Computed values

rhombohedral RbErO2 (0001)/tetragonal BaTiO3 (100), coincidence cell 2
functional: r²SCAN+rVV10
separation work: 0.435 J/m²
shortest nearest-neighbour distance across the interface: 3.08 angstrom
dipole-induced potential shift at the interface: -2.87 eV

P-4m2 AlInAs2(100) [zincblende (110)] on Pnma LaLuO3(001), fit 2
functional: r²SCAN+rVV10
separation work: 2.03 J/m²
shortest nearest-neighbour distance across the interface: 1.77 angstrom
dipole-induced potential shift at the interface: 2.02 eV

P-31m SrSb2O6(10-12) on Fm-3m ZrO2(110)
functional: r²SCAN+rVV10
separation work: 2.19 J/m²
shortest nearest-neighbour distance across the interface: 1.97 angstrom
dipole-induced potential shift at the interface: 1.35 eV

cubic Cr (100)/orthorhombic KO (010)
functional: r²SCAN+rVV10
remark: this method failed a lab check: work of separation
separation work: 0.539 J/m²

hexagonal MoSe2 (0001)/monoclinic AlNbO4 (001)
functional: r²SCAN+rVV10
separation work: 0.387 J/m²
shortest nearest-neighbour distance across the interface: 3.21 angstrom
dipole-induced potential shift at the interface: -0.0536 eV

hexagonal TiB2 (10-11)/hexagonal Ti (0001)
functional: r²SCAN+rVV10
separation work: 5.00 J/m²
shortest nearest-neighbour distance across the interface: 2.27 angstrom
contact potential difference (CPD): -0.0543 eV

Cu (111)/TaN-terminated tungsten carbide-type TaN (10−11) interface
functional: r²SCAN+rVV10
ideal work of separation (W_sep): 2.69 J/m²
work of adhesion (limited to the metal's work of cohesion): 2.69 J/m²
wetting angle θ: 63.0 degrees
equilibrium interface separation d_eq: 2.07 angstrom

P63/mmc Ti2GaC(0001) on Im-3m W(111), fit 3
functional: r²SCAN+rVV10
separation work: 4.31 J/m²
shortest nearest-neighbour distance across the interface: 2.51 angstrom
contact potential difference (CPD): 0.529 eV

I41/amd Sn(110) on I4/mmm WSi2(101), fit 2
functional: r²SCAN+rVV10
separation work: 1.85 J/m²
shortest nearest-neighbour distance across the interface: 2.66 angstrom
contact potential difference (CPD): -0.613 eV

monoclinic HfO2 (11-1)/cubic InSb (100)
functional: r²SCAN+rVV10
separation work: 0.523 J/m²
shortest nearest-neighbour distance across the interface: 2.30 angstrom
dipole-induced potential shift at the interface: -0.547 eV

C2/m BiS2(10-1) on Pnnm In4Se3(010)
functional: r²SCAN+rVV10
separation work: 0.683 J/m²
shortest nearest-neighbour distance across the interface: 2.54 angstrom
dipole-induced potential shift at the interface: 0.109 eV

orthorhombic GeAsSe (001)/monoclinic BiVO4 (010), coincidence cell 2
functional: r²SCAN+rVV10
separation work: 0.361 J/m²
shortest nearest-neighbour distance across the interface: 2.94 angstrom
dipole-induced potential shift at the interface: -0.438 eV

monoclinic ZrSe3 (001)/monoclinic Al2O3 (100)
functional: r²SCAN+rVV10
separation work: 0.329 J/m²
shortest nearest-neighbour distance across the interface: 3.25 angstrom
dipole-induced potential shift at the interface: -0.193 eV

P-3m1 SrZn2As2(10-11) on Pm-3m BaSnO3(100)
functional: r²SCAN+rVV10
separation work: 1.62 J/m²
shortest nearest-neighbour distance across the interface: 2.18 angstrom
dipole-induced potential shift at the interface: 0.0316 eV

Fm-3m Au(110) on R-3m KDyS2(10-14)
functional: r²SCAN+rVV10
remark: this method failed a lab check: work of separation
separation work: 1.12 J/m²

P63/mmc Nb2GaC(0001) on Fm-3m Al(111)
functional: r²SCAN+rVV10
separation work: 3.84 J/m²
shortest nearest-neighbour distance across the interface: 2.67 angstrom
contact potential difference (CPD): 0.630 eV